Calculated properties

ScTe in Fm-3m by r2SCAN (remark: without LO-TO splitting) -> highest phonon wavenumber at q = 0 (without LO–TO splitting) 199 cm⁻¹
tetragonal Mg2CdZnO4 in P4/mmm, +1.5% biaxial strain in the (001) plane by LDA (remark: without LO-TO splitting) -> highest phonon wavenumber at q = 0 (without LO–TO splitting) 618 cm⁻¹
hcp Cd, +2.25% uniaxial strain along [11-20], other dimensions held by PET-MAD-S 1.6 (machine-learned potential) (remark: without LO-TO splitting) -> highest phonon wavenumber at q = 0 (without LO–TO splitting) 86 cm⁻¹
ThSe2 in Pnma by PBEsol (remark: without LO-TO splitting) -> highest phonon wavenumber at q = 0 (without LO–TO splitting) 200 cm⁻¹
orthorhombic KScHf2O6 in Amm2 by SevenNet-l3i5 (machine-learned potential) (remark: without LO-TO splitting) -> highest phonon wavenumber at q = 0 (without LO–TO splitting) 777 cm⁻¹
CoFe3 in P4/mmm by MEAM (force field) (remark: without LO-TO splitting) -> highest phonon wavenumber at q = 0 (without LO–TO splitting) 294 cm⁻¹
cubic ThB6 in Pm-3m, -1.6% biaxial strain in the (001) plane by PBEsol (remark: without LO-TO splitting) -> highest phonon wavenumber at q = 0 (without LO–TO splitting) 1417 cm⁻¹
B2 MgRh by SevenNet-l3i5 (machine-learned potential) (remark: without LO-TO splitting) -> highest phonon wavenumber at q = 0 (without LO–TO splitting) 230 cm⁻¹